At the DFT-r2SCAN level, the Ca_{In} defect in delafossite AgInO2 in R-3m, No. 166 (1 in 7) shows a total spin magnetic moment of the cell of 1 μ_B and a largest single-site spin moment (m_max) of 0.076 μ_B.

According to DFT-HSE06, the (101) surface of tetragonal PtPd3Au2 in P4/mmm, No. 123 (13.6 Å film) has a D(E) averaged from about 0.2 eV below to about 0.2 eV above EF of 0.724 states/eV per atom.

According to MACE-MPA-0+D3(BJ) (machine-learned potential), the neutral v_{K} defect in orthorhombic CsKAgSb in Ama2, No. 40 (32-atom cell, from the pure elements) has a formation enthalpy of 1.2 eV.

According to HISS, the (001) surface of monoclinic TiBi4 in C2/c, No. 15 (4.5 Å film) has a calculated energy band gap of 0.0 eV.

According to DFT-PBEsol, the (100) surface of LaAg5Zn7 in C2 (13.7 Å film) has a vacuum work function of 4.2 eV.

At the DFT-r2SCAN level, the (100) surface of orthorhombic Ni2GaGe2 in Pmmn, No. 59 (6.0 Å film) shows an avg. NN distance rNN of 2.404 Å, a film thickness measured between the outermost atomic centers of 4.455 Å and a shortest nearest-neighbor distance of 2.291 Å.

At the PET-OMat-S (machine-learned potential) level, the Ba_{Y} defect in A-type Y2O3 in P-3m1, No. 164 (1 in 18) shows a substitution energy E_sub of 4.3 eV.

According to DFT-PBEsol, the neutral v_{C} defect in tetragonal YRu2Ga2C in P4/mmm, No. 123 (24-atom cell, from the pure elements) has a formation enthalpy of -0.5 eV.